DFT results

[r²SCAN+rVV10] (0001)-oriented wurtzite Al₀.₆₇Sc₀.₃₃N between short-circuited titanium-terminated TiN(111) electrodes, 8 cation planes thick, ordered alloy with zigzag chains of the rarer cation, rock-salt TiN strained to fit the film, single domain, with 1/3 F added for each outermost cation at its top interface, polarized toward the top interface, at the interface that the polarization points toward (remark: not checked against measurements; the electrode is strained by up to 5.6%): greatest out-of-plane protrusion of the film's N atoms past its interfacial cation layer = -0.53 Å